DFT results

When BaCuO2 (space group Cmcm) is calculated with r2SCAN+U, the density is 5.86 g/cm³.
We ran r2SCAN meta-GGA on MgCu2Sn (space group P63/mmc) and found that its net moment is 0.00 μB/atom.
When Ti4ZnB6 (space group Cmmm) is calculated with r2SCAN meta-GGA, the phonon-limited resistivity at 300 K is 18.8 μΩ cm.
We ran r2SCANh on Li2TiMoO6 (space group R3) and found that its calculated band gap is 4.44 eV.
When ScSe2S (space group Cmcm) is calculated with r2SCAN+rVV10, the plasma frequency along b is 0.38 eV, the plasma frequency along c is 9.01 eV and the highest plasma frequency of any direction is 9.01 eV.
We ran strained cells' stresses (r2SCAN) on quaternary Heusler TiFeCoAl (temperature: 300, bands: hse06, carriers: holes, doping: 19) and found that its longitudinal modulus, as AMSET was given it is 406 GPa.
We ran r2SCAN+rVV10, from the optical spectrum on Sr3NdGe4O12 (space group P4/mmm) and found that its plasma energy of the free electrons is 3.34 eV.
When NaAl2GeAs (space group P3m1) (temperature: 300, mass of: Na, mass: 6.9) is calculated with Boltzmann equation in PET-MAD, on a structure that the potential relaxed and DFT didn't, with Na's mass set to 6.9, the share of the lattice thermal conductivity that is tunnelling between modes at 300 K by the Boltzmann equation in a learned potential, with one element's mass changed is 1.71 %, the share of the heat-carrying phonons' scattering that is by four-phonon collisions at 300 K by the Boltzmann equation in a learned potential, with one element's mass changed is 10.0 %, the free path beyond which half of the heat is carried at 300 K by the Boltzmann equation in a learned potential, with one element's mass changed is 27.5 nm, the lattice thermal conductivity along a at 300 K by the Boltzmann equation in a learned potential, with one element's mass changed is 7.57 W/(m K), the lattice thermal conductivity along b at 300 K by the Boltzmann equation in a learned potential, with one element's mass changed is 7.57 W/(m K) and the lattice thermal conductivity along c at 300 K by the Boltzmann equation in a learned potential, with one element's mass changed is 1.50 W/(m K).
We ran r2SCAN+rVV10 on Ru2TiSn (space group P63/mmc) and found that its shear modulus is 47 GPa and its Young's modulus is 130 GPa.
When AlSiS (space group R-3m) (temperature: 300) is calculated with Boltzmann equation in the hybrid HSE06+D3, the mean lattice thermal conductivity at 300 K by the Boltzmann equation in HSE06 is 27.91 W/(m K), the lattice thermal conductivity in its worst direction at 300 K by the Boltzmann equation in HSE06 is 4.17 W/(m K), the ratio of the best direction's lattice thermal conductivity to the worst's at 300 K by the Boltzmann equation in HSE06 is 9.54, the mean width of the phonons, as a share of their frequency, at 300 K by the Boltzmann equation in HSE06 is 0.50 % and the share of the lattice thermal conductivity that is tunnelling between modes at 300 K by the Boltzmann equation in HSE06 is 0.00 %.
We ran r2SCAN meta-GGA on HfTi3 (space group P63/mmc) and found that its volume is 18.6 Å³/atom.
We ran r2SCAN, with independent particles on AsP (space group R3m) and found that its film's extinction coefficient k at 193 nm is 2.79 and its film's refractive index n at 193 nm is 1.21.
When AgZn2BO4 (space group I-42m) is calculated with Boltzmann equation in r2SCAN, the share of the lattice thermal conductivity that is tunnelling between modes at 300 K by the Boltzmann equation in r2SCAN is 3.16 %, the ratio of the best direction's lattice thermal conductivity to the worst's at 300 K by the Boltzmann equation in r2SCAN is 1.37, the lattice thermal conductivity in its worst direction at 300 K by the Boltzmann equation in r2SCAN is 5.29 W/(m K), the mean width of the phonons, as a share of their frequency, at 300 K by the Boltzmann equation in r2SCAN is 2.00 % and the mean lattice thermal conductivity at 300 K by the Boltzmann equation in r2SCAN is 6.59 W/(m K).
When Zr2BeSi2As2 (space group P-4m2) is calculated with DFT (PBEsol), the energy of formation is -0.76 eV/atom.
We ran r2SCAN meta-GGA on V5ReH3 (space group Cm) and found that its shear modulus is 88 GPa and its Young's modulus is 233 GPa.
When RhBi3 (space group Pnma) is calculated with r2SCAN meta-GGA, the phonon-limited resistivity at 300 K along the best direction is 53.43 μΩ cm, the ratio of the highest to the lowest resistivity by direction is 2.58, the phonon-limited resistivity at 77 K by Ziman's formula in r2SCAN is 19.75 μΩ cm, the rise of the phonon-limited resistivity with temperature at 300 K in r2SCAN is 0.340 % per K, the Drude lifetime of the electrons at 300 K in r2SCAN is 5.3 fs and the plasma energy in r2SCAN is 3.26 eV.
We ran r2SCAN meta-GGA on YSc2Al9 (space group P63/mmc) and found that its phonon-limited resistivity at 300 K along the best direction in r2SCAN, with any correction for spin-orbit coupling is 18.19 μΩ cm.
When the (010) face of Zr6S (space group F222) is calculated with r2SCAN meta-GGA, the surface energy is 1.66 J/m2.
When the (10-17) face of Ca3WO6 (space group R3) is calculated with r2SCAN+U (remark: may be polar), the surface energy is 1.21 J/m2.
We ran r2SCAN, quasi-harmonic to first order on MgAl2O4 (space group R-3) and found that its mean linear thermal expansion at 300 K by r2SCAN is 1.1 10⁻⁶/K, its mean linear thermal expansion from 300 to 1000 K by r2SCAN is 2.8 10⁻⁶/K, its mean Grüneisen parameter at 300 K by r2SCAN is 0.19 and its thermal pressure coefficient at 300 K by r2SCAN is 0.43 MPa/K. As measured, MgAl2O4 (fcc, Fd-3m) has a Grüneisen parameter of 1.41 (high-temperature value, thermal expansion). As measured, MgAl2O4 (spinel, Fd-3m) has a linear thermal expansion coefficient of 7.6 10⁻⁶/K.
We ran r2SCAN meta-GGA on Na2PdAu3 (space group R-3m) and found that its energy of formation is -0.38 eV/atom.
When TbIrGe (space group Pnma) is calculated with r2SCAN meta-GGA, the energy of formation is -1.02 eV/atom.
When MgGa (space group P42/mnm) is calculated with r2SCAN meta-GGA, the shear modulus is 7 GPa and the Young's modulus is 21 GPa.
When Ta3AuAl2C (space group Fd-3m) is calculated with r2SCAN meta-GGA, the calculated band gap is 0.00 eV.